Computed values

amorphous InGaZnO4 of low density (5.24 g/cm³), O atom (bonded to 1 In, 2 Ga and 1 Zn; 3.12 Å from the defect) at an O vacancy holding one H (charge -1; as H on metal; the missing O was bonded to 1 In, 1 Ga and 1 Zn; nearest metals Zn at 1.6 Å, Ga at 2.1 Å, In at 2.7 Å, In at 3.6 Å and In at 3.7 Å)
functional: r²SCAN
remark: such values missed their lab check; a learned potential made the glass; metals trap two of the electrons, and in HSE06 such forms are almost never as stable as charge +1; includes a lasting rearrangement of the glass
¹⁷O C_Q: 2.39 MHz
quadrupolar asymmetry parameter ηQ: 0.61